First-principles data

rev-vdW-DF2 gives dissociation of adsorbed SiH<sub>2</sub>Br into SiHBr* and H* on Si-terminated Mo<sub>3</sub>Si(110) (remark: this method missed its lab check) a transition-state energy relative to the adsorbed reactant of 0.37 eV.
ωB97M-V without VV10//ωB97X-D3(BJ) gives gaseous SiMe3(OtBu) (name: (tert-butoxy)trimethylsilane) (remark: not checked against measurements) an orientationally averaged static electronic polarizability of 17.3 Å^3.
TASK on r²SCAN geometries gives SiGe (F-43m) with Sb on 1.56% of the Ge sites (3.7×10²⁰ cm⁻³) (ordered alloy, periodic array of neutral dopants, at the undoped r2SCAN lattice, no spin-orbit coupling) (remark: the same calculation in HSE06 missed its lab check) an E<sub>F</sub> − E<sub>VBM</sub> of 1.227 eV, an electron optical effective mass of 0.322 m_e and an ω<sub>p</sub> (unscreened) of 1.25 eV.
LAK on r²SCAN geometries gives an O atom (bonded to 3 Ga at 1.81 to 1.94 Å) in amorphous oxide with a metal composition of In:Ga:Zn = 1:4:1 (quenched, defect-free, sample ID 1) (remark: such values missed their lab check; a learned potential made the glass) a C_Q(¹⁷O) of 4.60 MHz.